Simulation summary

When substitutional N on the C site at the (4,1) stacking fault on the (0001) plane in hexagonal silicon carbide (SiC) (P6_3mc, no. 186) (4H, Zhdanov sequence towards the Si face, q = +1) is calculated with PBEsol on rescaled r2SCAN geometries (VASP) (remark: not checked against measurements; uncertain by about 0.005 eV from the potential step across the fault), the segregation energy (on the site nearest the fault plane, negative if bound, from the bulk's hexagonal site, from the side of the polar fault on which the guest's energy is lower) is 0.089 eV and the segregation energy (on the lowest site near the fault, negative if bound, from the bulk's hexagonal site, from the side of the polar fault on which the guest's energy is lower) is 0.035 eV.

When Si_P at the (111) intrinsic stacking fault in cubic indium phosphide (InP) (F-43m, no. 216) (q = -1) is calculated with r2SCAN (VASP) (remark: not checked against measurements; uncertain by about 0.005 eV from the potential step across the fault), the dopant segregation energy at the site closest to the fault plane, taken from the side of the polar fault with the lower dopant energy, negative values meaning segregation is favored is 0.029 eV and the minimum segregation energy over sites near the planar fault, for the side of the polar fault on which the defect has the lower energy, negative if bound to the fault is 0.007 eV.

When Zn-site Mg at an IDB* on the (10-10) plane in hexagonal zinc oxide (ZnO) (P6_3mc, no. 186) (q = 0) is calculated with HSE06 on r2SCAN geometries (remark: not checked against measurements), the E_seg at the site nearest the fault plane, negative for binding is -0.005 eV and the ΔE_seg (most favorable site near the fault, negative = segregation favored) is -0.015 eV.

When Ta substituting for Rh at the unstable stacking fault for 1/6[11-2] slip on (111) in cubic rhodium metal (Rh) (Fm-3m, no. 225) is calculated with RPBE on r2SCAN geometries (remark: not checked against measurements), the E_seg at the site nearest the fault plane, negative for binding is 0.010 eV and the ΔE_seg (most favorable site near the fault, negative = segregation favored) is -0.134 eV.

We ran r2SCAN (VASP) on substitutional Mg on the Ga sublattice at an anti-phase boundary on (110) in cubic gallium arsenide (GaAs) (F-43m, no. 216) (laterally displaced from the ideal structure, net charge -1 e (e > 0)) (remark: not checked against measurements; the reference site may not be converged) and found that its E_seg at the site nearest the fault plane, negative for binding is 0.634 eV and its ΔE_seg (most favorable site near the fault, negative = segregation favored) is -0.093 eV.

We ran BEEF-vdW on rescaled rev-vdW-DF2 geometries on Hf substituting for one Si atom at a depth of 1.5 Å in Si-terminated IrSi(011) (lattice parameters b < a < c) (remark: the same calculation in rev-vdW-DF2 missed its lab check on pure metals; a whole plane shifted sideways, so it may depend on the slab's size; reference state: a whole plane shifted sideways, so it may depend on the slab's size) and found that its impurity segregation energy, E(this site) − E(same site type 4.5 Å deep) is 0.09 eV.

When substitutional Ti on the Al sublattice at an anti-phase boundary on (110) in cubic nickel monoaluminide (NiAl) (Pm-3m, no. 221) (shift vector 1/2[1-11], laterally offset from the ideal fault structure) is calculated with PBEsol on r2SCAN geometries (remark: not checked against measurements), the E_seg at the site nearest the fault plane, negative for binding is -0.098 eV.

When the nitrogen vacancy defect (V_N) at a (0001) stacking fault of extrinsic character in hexagonal gallium nitride (GaN) (P6_3mc, no. 186) (q = +1) is calculated with HSE06 on r2SCAN geometries (remark: not checked against measurements), the dopant segregation energy at the site closest to the fault plane, taken from the side of the polar fault with the lower dopant energy, negative values meaning segregation is favored is 0.138 eV and the minimum segregation energy over sites near the planar fault, for the side of the polar fault on which the defect has the lower energy, negative if bound to the fault is 0.006 eV.

When copper replacing aluminum at the fault corresponding to the peak of the [001](110) GSFE curve of cubic ruthenium aluminide (RuAl) (Pm-3m, no. 221) is calculated with PBEsol on r2SCAN geometries (remark: not checked against measurements; the straight path's top, though a path that relaxes sideways is lower), the E_seg at the site nearest the fault plane, negative for binding is 0.294 eV and the ΔE_seg (most favorable site near the fault, negative = segregation favored) is -0.036 eV.

We ran r2SCAN meta-GGA on substitutional Te solute on the Cu site at a coherent (111) twin boundary in cubic copper (Cu) (Fm-3m, no. 225) (remark: not checked against measurements) and found that its E_seg at the site nearest the fault plane, negative for binding is -0.081 eV.

When Zr_Ga at the (111) intrinsic stacking fault in cubic gallium antimonide (GaSb) (F-43m, no. 216) (q = +1) is calculated with PBEsol on r2SCAN geometries (remark: not checked against measurements), the dopant segregation energy at the site closest to the fault plane, taken from the side of the polar fault with the lower dopant energy, negative values meaning segregation is favored is -0.185 eV.

We ran r2SCAN (VASP) on substitutional Al solute on the Si site at a coherent (111) twin boundary in cubic silicon (Si) (Fd-3m, no. 227) (charge state 0, with its electron or hole retained, as under heavy doping) (remark: not checked against measurements) and found that its E_seg at the site nearest the fault plane, negative for binding is -0.063 eV.

When B_Al at the (111) intrinsic stacking fault in cubic aluminum phosphide (AlP) (F-43m, no. 216) (q = 0) is calculated with r2SCAN (VASP) (remark: not checked against measurements), the E_seg at the site nearest the fault plane, negative for binding is 0.033 eV and the ΔE_seg (most favorable site near the fault, negative = segregation favored) is -0.012 eV.

We ran r2SCAN+rVV10 on rescaled rev-vdW-DF2 geometries on C in place of one N atom 0.8 Å below the N-terminated ε-TaN(10-11) surface (remark: the same calculation in rev-vdW-DF2 missed its lab check on pure metals; reference state: run without spin, though it may be magnetic) and found that its impurity segregation energy, E(this site) − E(same site type 4.8 Å deep) is 0.31 eV.

We ran RPBE on r2SCAN geometries on interstitial oxygen atom at an I₁-type stacking fault on (0001) in hexagonal ruthenium (Ru) (P6_3/mmc, no. 194) (remark: not checked against measurements) and found that its minimum segregation energy over the fault sites (E_seg < 0 when bound) is -0.759 eV.

We ran rev-vdW-DF2 on Ru substituting for one Co atom at a depth of 3.0 Å in Co/Si-terminated CoSi(100) (remark: this method missed its lab check on pure metals) and found that its impurity segregation energy, E(this site) − E(same site type 4.3 Å deep) is -0.10 eV.

When Cd on Mo's site at the top of the slip by 1/2[1-11] on (110) in Mo (Im-3m) is calculated with RPBE on r2SCAN geometries (remark: not checked against measurements), the E_seg at the site nearest the fault plane, negative for binding is -0.692 eV.

We ran BEEF-vdW on rescaled rev-vdW-DF2 geometries on substitutional F on the Ni site 0.7 Å below the Ni-terminated δ-Ni2Si(100) surface (off-site relaxation of F, indices for a cell with b < a < c) (remark: the same calculation in rev-vdW-DF2 missed its lab check on pure metals) and found that its impurity segregation energy, E(this site) − E(same site type 3.8 Å deep) is -3.14 eV.

We ran RPBE on r2SCAN geometries on Re on W's site at the top of the slip by 1/2[11-1] on (112) in W (Im-3m) (remark: not checked against measurements) and found that its E_seg at the site nearest the fault plane, negative for binding is -0.342 eV.

We ran r2SCAN meta-GGA on B in an interstitial site at the intrinsic (111) stacking fault in cubic platinum (Pt) (Fm-3m, no. 225) (remark: not checked against measurements) and found that its minimum segregation energy over the fault sites (E_seg < 0 when bound) is -0.302 eV.

We ran PBEsol on rescaled r2SCAN geometries (VASP) on substitutional Ta solute on the Al site at a coherent (111) twin boundary in cubic aluminum (Al) (Fm-3m, no. 225) (remark: not checked against measurements; the reference site may not be converged) and found that its E_seg at the site nearest the fault plane, negative for binding is -0.054 eV.

When C substituting for Al at the I1 intrinsic stacking fault on (0001) in hexagonal aluminum nitride (AlN) (P6_3mc, no. 186) (q = +1) is calculated with PBEsol on r2SCAN geometries (remark: not checked against measurements), the dopant segregation energy at the site closest to the fault plane, taken from the side of the polar fault with the lower dopant energy, negative values meaning segregation is favored is 0.135 eV and the minimum segregation energy over sites near the planar fault, for the side of the polar fault on which the defect has the lower energy, negative if bound to the fault is 0.014 eV.

When As substituting for N at the I1 intrinsic stacking fault on (0001) in hexagonal indium nitride (InN) (P6_3mc, no. 186) (q = 0) is calculated with PBEsol on r2SCAN geometries (remark: not checked against measurements), the E_seg at the site nearest the fault plane, negative for binding is -0.074 eV.

When substitutional Sb solute on the N site at a coherent (111) twin boundary in cubic boron nitride (BN) (F-43m, no. 216) (rotation-type twin, total supercell charge 0) is calculated with r2SCAN meta-GGA (remark: not checked against measurements), the E_seg at the site nearest the fault plane, negative for binding is -0.305 eV and the change in fault energy per 1% of sites, estimated for a dilute random solid solution is -2.8 mJ/m².

We ran r2SCAN+rVV10 on rescaled rev-vdW-DF2 geometries on W in place of one Ti atom in the top plane of the Ti(0001) surface (remark: the same calculation in rev-vdW-DF2 missed its lab check on pure metals; magnetic, but relaxed without spin; reference state: magnetic, but relaxed without spin) and found that its impurity segregation energy, E(this site) − E(same site type 4.5 Å deep) is -0.17 eV.

We ran PBEsol on r2SCAN geometries on Ge substituting for Au at the unstable stacking fault for 1/6[11-2] slip on (111) in cubic gold (Au) (Fm-3m, no. 225) (remark: not checked against measurements) and found that its E_seg at the site nearest the fault plane, negative for binding is -0.070 eV.

When substitutional Se solute on the As site at a coherent (111) twin boundary in cubic indium arsenide (InAs) (F-43m, no. 216) (rotation-type twin, total supercell charge +1) is calculated with r2SCAN meta-GGA (remark: not checked against measurements), the dopant segregation energy at the site closest to the fault plane, taken from the side of the polar fault with the lower dopant energy, negative values meaning segregation is favored is -0.015 eV.

When S_Te at the (111) intrinsic stacking fault in cubic zinc telluride (ZnTe) (F-43m, no. 216) (q = 0) is calculated with HSE06 on r2SCAN geometries (remark: not checked against measurements), the E_seg at the site nearest the fault plane, negative for binding is 0.013 eV and the ΔE_seg (most favorable site near the fault, negative = segregation favored) is 0.006 eV.

We ran HSE06 on r2SCAN geometries (VASP) on N on Ge's site at the extrinsic stacking fault on (111) in Ge (Fd-3m) (charge 0, with its carrier, as in a heavily doped crystal) (remark: not checked against measurements; the cell has little or no gap) and found that its E_seg at the site nearest the fault plane, negative for binding is -0.039 eV and its ΔE_seg (most favorable site near the fault, negative = segregation favored) is -0.050 eV.